DFT results

gas-phase ion-pair formation e⁻ + Sn(NMe2)2 → Sn(NMe2)⁺ + NMe2⁻ + e⁻; r2SCAN-D4//ωB97X-D3(BJ) (remark: not checked against measurements); thermochemical reaction threshold ΔE(0 K) 8.35 eV
isolated Zn atom dissolved in bond-switching-generated amorphous SiO<sub>2</sub> of standard density, q = +2, ensemble mean over amorphous models, lowest-energy site in each; r2SCAN meta-GGA (remark: the glass is a bond-switching model); Zn Bader charge 1.42 e; net magnetic moment (spin) 0 μB
indium zinc oxide (amorphous, 1 In per 1 Zn), In atom (bonded to 6 O at 2.12 to 2.37 Å), quenched sample no. 2, free of defects; r2SCAN meta-GGA (remark: such values missed their lab check, which had only other elements; a learned potential made the glass); C_Q (e²qQ/h) of ¹¹⁵In -159 MHz; EFG tensor asymmetry 0.45
CaGe (space group Cmcm), relaxed using the r2SCAN functional, c the shortest axis and b the longest; LAK; ballistic conductance per unit area across the (001) plane 0.286 ×10¹⁵ S/m²; ballistic conductance per unit area across the (100) plane 0.208 ×10¹⁵ S/m²; ballistic conductance per unit area across the (010) plane 0.148 ×10¹⁵ S/m²; ballistic conductance per unit area across the (110) plane 0.208 ×10¹⁵ S/m²; ballistic conductance per unit area across the (101) plane 0.262 ×10¹⁵ S/m²; ballistic conductance per unit area across the (011) plane 0.273 ×10¹⁵ S/m²
two-atom system of uncharged Cr and Ni in free space, head-on approach along the lowest potential curve found, at the stated c.m. energy; scalar-relativistic MP2 (remark: not checked against measurements; less sure, as one determinant describes the pair poorly); turning-point distance for a collision energy of 1 eV 1.808 Å; turning-point distance for a collision energy of 3 eV 1.492 Å
bare W(110) versus amorphous Si3N4 with 4.3 NH2 and 4.3 NH per nm², initial uptake of (cyclopentadienyl)trimethoxohafnium after the inhibitor acetic acid (100 Pa; a full layer wherever it stays), precursor at 10 Pa; transition-state theory on rev-vdW-DF2//r2SCAN+rVV10 (no better than guessing on published processes) (remark: this method missed its lab check on sticking probabilities; first steps on ideal surfaces, not a film's selectivity; one patch of a glass that a learned potential made; the slab has a lower form; this approach missed its lab check on selectivity; uptake on Si3N4 may be too low; uptake on W(110) is rough); lg of the substrate-to-substrate uptake rate ratio, W(110) divided by Si<sub>3</sub>N<sub>4</sub>, T = 150 °C -17.9; lg of the substrate-to-substrate uptake rate ratio, W(110) divided by Si<sub>3</sub>N<sub>4</sub>, T = 250 °C -14.5; lg of the substrate-to-substrate uptake rate ratio, W(110) divided by Si<sub>3</sub>N<sub>4</sub>, T = 350 °C -12.3
ThSi2-type barium digermanide (space group I4<sub>1</sub>/amd), at the r2SCAN equilibrium geometry; HSE06 hybrid DFT; average Fermi velocity 5.55 ×10⁵ m/s
HF-induced splitting of Si(NH<sub>2</sub>)<sub>3</sub>-NHSi(CH<sub>3</sub>)<sub>3</sub> (SiCN model cluster) at its Si–N bond with H<sub>3</sub>O⁺ as co-reactant under aqueous conditions, 3 further explicit waters, etchant at 1 mol/L, its parts already together, a second alternative to the lowest path found, associative path; ωB97M-V/C-PCM//B3LYP-D4 (remark: this method missed its lab check; ωB97M-V's Si-N barriers are far below those from measured etch rates); free energy of activation ΔG<sub>act</sub> (25 °C, max. rise from reactants or any prior minimum) 51.5 kJ mol⁻¹
Si0.5Ge0.5(100), with OH on each dimer's Si and H on its Ge, on alternate sides of the row, etch step (*Ge)(*GeH)(*Si)Si(OH) + HF(g) → (*Ge)(*GeH)SiF(OH) + *SiH (HF breaking the Si-Si back bond), at the Si that starts bonded to O at 1.66, Si at 2.36, Ge at 2.40 and Ge at 2.47 Å, whose 2.36 Å bond breaks, 1.22 nm² cell; transition-state theory on r2SCAN+rVV10 (remark: this method missed its lab check on barriers; one random arrangement of the alloy); log₁₀ of the barrier-crossing rate (s⁻¹ per free site) from the gas phase at 250 °C and 1 Torr -6.5; log₁₀ of the barrier-crossing rate (s⁻¹ per free site) from the gas phase at 600 °C and 1 Torr -2.8; log10 of the rate constant in s⁻¹ for reaction from the adsorbed state at 25 °C -14.6; log10 of the rate constant in s⁻¹ for reaction from the adsorbed state at 250 °C -2.9; log10 of the rate constant in s⁻¹ for reaction from the adsorbed state at 600 °C 3.4
pristine Cu(111), ordered monolayer of the phosphonic acid C4H11O3P (R-PO(OH)2 → RPO3H* + ½ H2, R = butyl), Γ = 5.21 molecules nm⁻², 2/cell; optB88-vdW on rev-vdW-DF2 geometries (remark: not checked against measurements); energy change per molecule on reaction of the gas with the uncoated surface (negative if energy is released) -1.83 eV
gas-phase ligand-exchange reaction Nb(CH<sub>3</sub>O)<sub>5</sub> + SiH<sub>2</sub>Cl<sub>2</sub> → Nb(CH<sub>3</sub>O)<sub>4</sub>Cl + SiH<sub>2</sub>ClOCH<sub>3</sub>; ωB97X-D3(BJ); TS entropy at 298 K and 1 bar relative to separated reactants (singlet pathway, step 1 of 2) -200.6 J/(mol K); zero-point correction to the barrier measured from the separated reactants for step 1 of 2 on the singlet pathway 6.0 kJ mol⁻¹
the gas-phase ion-pair formation e⁻ + AlF(NH2)2 → Al(NH2)2⁺ + F⁻ + e⁻; B2GP-PLYP-D3(BJ)//ωB97X-D3(BJ) (remark: not checked against measurements); thermochemical reaction threshold ΔE(0 K) 10.10 eV